## Ag2HgGeSe2Te2 (C2), Ni substituting for Ag, 1 in 8
DFT (PBEsol) results
remark: doubtful
net magnetic moment of the simulation cell (spin only): 0.130 μB
max. atomic spin moment m_s: 0.102 μB

## ZnCd3SeTe3 (No. 25), Cd-site Sb (next to 1 Se and 3 Te), site fraction 1/12
vdW-DF2 results
remark: doubtful: it includes the strain energy of another functional's geometry
ΔE_sub: 1.96 eV

## CrPS4 (No. 12), 2D slab, 2-layer-thick film
r2SCAN+rVV10 results
average nearest-neighbor distance: 2.099 angstrom
vertical distance between the top and bottom atoms: 9.875 angstrom
mean interlayer spacing ⟨d⟩: 6.179 angstrom

## ZnCa2SrN (No. 47)
SOGGA results
mean density of states in a window of roughly ±0.4 eV centred on E_F: 0.709 states/eV per atom

## Cd4Mg4S4TeSe3 (No. 139)
r2SCAN meta-GGA results
mass density: 5.056 g/cm^3
average nearest-neighbor distance: 2.748 angstrom
lattice parameter a: 7.852 angstrom
cell parameter along the c axis: 11.08 angstrom
average distance from Se to its 6 nearest neighbors: 2.755 angstrom
average distance from Te to its 6 nearest neighbors: 2.832 angstrom

## SnSi6 (No. 12), neutral Li at an interstitial site, Sn-rich case, periodic cell with 42 atoms
HSE06 hybrid DFT results
remark: doubtful: it includes the strain energy of another functional's geometry
ΔE_f: 0.40 eV

## Pb2Cs2STe2(010) surface (No. 12), 13.1 Å thin film
HSE06 hybrid DFT results
γ_surf: 0.15 J/m²

## Al2Fe5(10-11) surface (No. 166), 10.2 Å thin film
DFT (PBEsol) results
average nearest-neighbor distance: 2.391 angstrom
slab thickness between the outermost nuclei: 9.540 angstrom
smallest interatomic separation: 2.356 angstrom